compound; system; theory; binding energy for (Cl_O–H_i)^+2 formed from Cl_O^+1 + H_i^+1 (energy cost of separating the pair) [eV]; binding energy for (Cl_O–H_i)^0 formed from Cl_O^+1 + H_i^-1 (energy cost of separating the pair) [eV]; binding energy for (Cl_O–H_i)^-1 formed from Cl_O^0 + H_i^-1 (energy cost of separating the pair) [eV]
baddeleyite (zirconia); Cl_O–H_i pair; HSE; 0.06; 0.44; 0.37